DFT results

* monoclinic InGaZnO4 (P2/m), (Si_{Ga} + Va_{In}) complex, ordered-cation cell, In site, coordination number 6 (O), d_avg = 2.19 Å, M = 2 μB (q = 0), M = 1 μB (q = -1): HISS (remark: one charge is never the lowest (negative U); the same atoms are lower as another defect; this method missed its lab check) transition level above valence band (0/-1) 1.60 eV, transition level below conduction band (0/-1) 2.44 eV